Calculated properties

rev-vdW-DF2 gives a (101)-oriented tetragonal Ti2Co2Pd surface in P4/mbm, tetragonal (thickness t = 9.3 Å) a workfunction of 4.1 eV.
HSE06@PBE gives a (11-20)-oriented rhombohedral KO3Br surface in R3m, rhombohedral (thickness t = 5.9 Å) a calculated lowest direct bandgap of 6.085 eV.
rVV10 gives As replacing S (next to 2 Mo and 1 W) in orthorhombic W2TiMoS8 in Pmm2, orthorhombic (1/32 substitution) a DOS within ~0.4 eV of EF of 0.421 states/eV per atom.
DFT (r2SCAN) gives a neutral Ge vacancy (site 2 of 2) in ZrTiGe2O8 in P2 (24-atom cell) a calculated largest energy gap near the Fermi level of 1.883 eV and a calculated occupied-unoccupied gap of 0.000 eV.